DFT results

Q: What does PET-MAD-S 1.6 (machine-learned potential) give for Zn4CdIn3Ga4 (I4mm)?
A: The energy of formation is 0.1 eV/atom.

Task: estimate the LDA result for Ta2WB6 (R-3m).
Answer: energy of formation -0.6 eV/atom

Q: What does PBEsol give for InGa2Al2N5 (I4mm)?
A: The energy of formation is -0.5 eV/atom.

Q: What does PBEsol give for HfZrAg (P4/mmm)?
A: The energy of formation is -0.1 eV/atom.

Task: estimate the r2SCAN result for SrCaPt2Al6 (Amm2).
Answer: energy of formation -0.7 eV/atom

Task: estimate the AM05 result for SrCu2O2 (I41/amd) (remark: doubtful: it includes the strain energy of another functional's geometry).
Answer: energy of formation -1.4 eV/atom

Q: What does AM05 give for Ta6VC7 (R-3m) (remark: doubtful: it includes the strain energy of another functional's geometry)?
A: The energy of formation is -0.6 eV/atom.

Q: What does PBEsol give for Na5AuBrCl3 (Cm)?
A: The energy of formation is -1.4 eV/atom.

Q: What does HSE06 give for LiCa2Y3S6 (C2/m)?
A: The energy of formation is -2.2 eV/atom.

Task: estimate the r2SCAN result for Pb2MgCdSn2Se6 (C2).
Answer: energy of formation -0.7 eV/atom

Task: estimate the PBEsol result for zircon-type dysprosium orthovanadate.
Answer: energy of formation -3.0 eV/atom

Q: What does LDA give for Y2Pd6B (R-3m)?
A: The energy of formation is -0.9 eV/atom.

Task: estimate the PBEsol result for La4AsN3 (Pm-3m).
Answer: energy of formation -1.1 eV/atom

Task: estimate the PBEsol result for BaPt2Zn2 (I4/mmm).
Answer: energy of formation -0.6 eV/atom

Task: estimate the SevenNet-0 (machine-learned potential) result for InAl4As2Sb3 (R3m).
Answer: energy of formation -0.3 eV/atom

Q: What does optB88-vdW give for Hf2ZrC3 (I4/mmm) (remark: doubtful: it includes the strain energy of another functional's geometry)?
A: The energy of formation is -1.1 eV/atom.